Computed values

r²SCAN+SOC gives ScIn$_2$Ga$_2$N$_5$ (Cm) an enthalpy of formation of -0.62 eV atom⁻¹.

HSE06 predicts that a (001) surface slab of VSiO$_3$ (~10 Å thick, indexed on the ordered crystal's axes, outermost O replaced by Se) (remark: doubtful) has a calculated band gap E$_g$ of 0.85 eV.

SCAN predicts that ilmenite-type magnesium metagermanate (10$\bar{1}$1) (slab thickness = 8.2 Å) has a CBM depth below vacuum of 3.17 eV.

HSE06 predicts that a neutral $\mathrm{Ti_{W}}$ center (next to 2 Ti and 6 W) in Ti$_3$W$_5$ (C2/m) (24 atoms/cell) has a near-Fermi-level density of states (DOS, window half-width ≈ 0.4 eV) of 0.741 states/eV per atom.